{"formula": "tetragonal Be2CuGaS4", "sg": "I-42m, #121", "xc": "HSE", "electron band mass [m_0]": 0.42}